First-principles data

Al on Si's site next to O on C's site in 4H-SiC [P63mc] (4H polytype, charge 0, spin 1/2, on the hexagonal site of C and the quasi-cubic site of Si, about C1 symmetry, nucleus: Si with 4 C at 1.87 to 1.89 Å, 2.9 Å from the atom with the most spin, the highest in isotropic coupling's size of 3 such) was studied in PBEsol on HSE06 geometries, where its Voronoi atomic spin population ρ equals 0.029 electrons. Within r2SCAN on HSE06 geometries, a Be–Be defect pair (Be_C–Be_C) in cubic diamond (C) (charge 0, spin 1, about C3v symmetry, nucleus: C with 4 C at 1.54 Å, 2.45 Å from the atom with the most spin, mean of 6 alike) is found to have a Voronoi atomic spin population ρ of 0.028 electrons. A Fe–Ge defect pair (Fe_Ga–Ge_Ga) in α-GaN (charge 0, spin 2, about C1 symmetry, nucleus: Ga with 4 N at 1.90 to 2.00 Å, 3.17 Å from the atom with the most spin) was studied in PBEsol on HSE06 geometries, where its Voronoi atomic spin population ρ equals 0.012 electrons. Within PBEsol on HSE06 geometries, a Si–vacancy defect pair (Si_In–V_P) in ZB InP (charge +1, spin 1/2, about Cs symmetry, nucleus: P with 4 In at 2.55 to 2.57 Å, 6.28 Å from the atom with the most spin, mean of 2 alike) is found to have a Voronoi atomic spin population ρ of 0.020 electrons. A Sc–vacancy defect pair (Sc_Al–V_N) in w-AlN (charge 0, spin 1/2, about Cs symmetry, nucleus: Sc with 4 N at 2.08 to 2.88 Å, part of the defect and with the most spin) was studied in r2SCAN on HSE06 geometries, where its Voronoi atomic spin population ρ equals 0.358 electrons. A Zr–vacancy defect pair (Zr_La–V_O) in hexagonal La2O3 (charge -2, spin 3/2, on the O site with 4 La at a mean 2.39 Å, about C3v symmetry, nucleus: La with 7 O at 2.36 to 2.79 Å, 3.7 Å from the atom with the most spin) was studied in r2SCAN on HSE06 geometries, where its Voronoi atomic spin population ρ equals 0.153 electrons. A Ni-on-Al substitution (Ni_Al) in α-Al2O3 (charge 0, spin 1/2, about C1 symmetry, nucleus: Ni with 6 O at 1.87 to 2.01 Å, part of the defect and with the most spin) was studied in PBEsol on HSE06 geometries, where its Voronoi atomic spin population ρ equals 0.728 electrons. F on O's site next to La on Hf's site in HfSiO4 [I41/amd] (charge -1, spin 1/2, about Cs symmetry, nucleus: Hf with 7 O at 2.07 to 2.22 Å and 1 F at 2.37 Å, 3.31 Å from the atom with the most spin) was studied in r2SCAN on HSE06 geometries (remark: this charge is never the stable one), where its Voronoi atomic spin population ρ equals 0.018 electrons. Within r2SCAN on HSE06 geometries, the As–vacancy pair (E center) (As_Ge–V_Ge) in diamond-cubic Ge (at the measured lattice, charge -2, spin 1/2, about Cs symmetry, nucleus: Ge with 4 Ge at 2.46 to 2.53 Å, 2.53 Å from the atom with the most spin, mean of 2 alike) (remark: probably depends on the cell's size; sensitive to the k-mesh) is found to have a Voronoi atomic spin population ρ of 0.063 electrons. Within HSE06, an Al–Lu defect pair (Al_Hf–Lu_Hf) in monoclinic HfO2 [P21/c] (charge -1, spin 1/2, about C1 symmetry, nucleus: Hf with 7 O at 2.02 to 2.30 Å, 2.14 Å from the atom with the most spin) (remark: this charge is never the stable one) is found to have a Voronoi atomic spin population ρ of -0.017 electrons, a Ns↑ − Ns↓ in the atom's PAW sphere of -0.001 electrons, a p contribution to the site's PAW-sphere spin magnetisation of -0.001 electrons and a Nd↑ − Nd↓ in the atom's PAW sphere of -0.017 electrons. A Ru-on-Zr substitution (Ru_Zr) in m-ZrO2 (charge +1, spin 3/2, about C1 symmetry, nucleus: Zr with 7 O at 2.05 to 2.33 Å, 3.37 Å from the atom with the most spin) was studied in HSE06, where its Voronoi atomic spin population ρ equals 0.004 electrons, its Ns↑ − Ns↓ in the atom's PAW sphere equals 0.002 electrons, its p contribution to the site's PAW-sphere spin magnetisation equals 0.001 electrons and its Nd↑ − Nd↓ in the atom's PAW sphere equals 0.002 electrons. A Zn-on-Si substitution (Zn_Si) in zinc-blende SiGe (an ordered alloy, charge -1, spin 1/2, about Cs symmetry, nucleus: Ge with 3 Si at 2.38 to 2.41 Å and 1 Zn at 2.39 Å, 3.93 Å from the atom with the most spin, mean of 2 alike) was studied in HSE06 (remark: probably depends on the cell's size), where its Voronoi atomic spin population ρ equals 0.030 electrons, its Ns↑ − Ns↓ in the atom's PAW sphere equals 0.002 electrons, its p contribution to the site's PAW-sphere spin magnetisation equals 0.017 electrons and its Nd↑ − Nd↓ in the atom's PAW sphere equals 0.002 electrons. Within PBEsol on HSE06 geometries, a Ta–Zn defect pair (Ta_Sn–Zn_Sn) in rutile SnO2 [P42/mnm] (charge 0, spin 1/2, about Cs symmetry, nucleus: Sn with 6 O at 2.01 to 2.08 Å, 4.7 Å from the atom with the most spin) is found to have a Voronoi atomic spin population ρ of -0.001 electrons. A Ga–Si defect pair (Ga_As–Si_As) in zinc-blende GaAs [F-43m] (charge 0, spin 1/2, about C1 symmetry, nucleus: Ga with 3 As at 2.42 to 2.49 Å and 1 Ga at 2.50 Å, 2.5 Å from the atom with the most spin) was studied in r2SCAN on HSE06 geometries (remark: sensitive to the k-mesh), where its Voronoi atomic spin population ρ equals 0.092 electrons. Within DD-PBE0 on HSE06 geometries, a Bi-on-Si substitution (Bi_Si) in β-Si3N4 (charge -2, spin 1/2, about Cs symmetry, nucleus: Si with 4 N at 1.67 to 1.78 Å, 3.46 Å from the atom with the most spin, mean of 2 alike) is found to have a Voronoi atomic spin population ρ of 0.006 electrons. Within HSE06, Co on Ga's site in InGaZnO4 [P2/m] (Ga and Zn ordered in rows, charge -1, spin 3/2, about Cs symmetry, nucleus: Zn with 4 O at 1.94 to 2.01 Å, 3.31 Å from the atom with the most spin, mean of 2 alike) is found to have a Voronoi atomic spin population ρ of 0.003 electrons, a Ns↑ − Ns↓ in the atom's PAW sphere of 0.001 electrons, a p contribution to the site's PAW-sphere spin magnetisation of 0.001 electrons and a Nd↑ − Nd↓ in the atom's PAW sphere of 0.001 electrons. A Cd–vacancy defect pair (Cd_Ga–V_P) in 3C-GaP (charge +1, spin 1/2, about Cs symmetry, nucleus: Ga with 3 P at 2.32 Å, with the most spin, mean of 2 alike) was studied in HSE06 (remark: this charge is never the stable one), where its Voronoi atomic spin population ρ equals 0.194 electrons, its Ns↑ − Ns↓ in the atom's PAW sphere equals 0.007 electrons, its p contribution to the site's PAW-sphere spin magnetisation equals 0.082 electrons and its Nd↑ − Nd↓ in the atom's PAW sphere equals 0.002 electrons. Within PBEsol on HSE06 geometries, an Al–La defect pair (Al_Zr–La_Hf) in HfZrO4 [Pc] (polar orthorhombic phase, Hf and Zr in alternate (001) planes, charge -1, spin 1/2, about C1 symmetry, nucleus: Hf with 7 O at 2.05 to 2.27 Å, 2.11 Å from the atom with the most spin) (remark: this charge is never the stable one) is found to have a Voronoi atomic spin population ρ of -0.011 electrons. Within PBEsol on HSE06 geometries, Al on Y's site next to interstitial H in cubic Y2O3 [Ia-3] (charge +2, spin 1/2, on the Y site with 6 O at a mean 2.28 Å, about C1 symmetry, nucleus: Y with 6 O at 2.19 to 2.41 Å, 2.32 Å from the atom with the most spin) is found to have a Voronoi atomic spin population ρ of -0.005 electrons. Au on Si's site next to Ga on Si's site in diamond cubic Si [Fd-3m] (charge -1, spin 1/2, about Cs symmetry, nucleus: Si with 3 Si at 2.32 to 2.36 Å and 1 Au at 2.36 Å, 4.1 Å from the atom with the most spin) was studied in DD-PBE0 on HSE06 geometries, where its Voronoi atomic spin population ρ equals 0.008 electrons.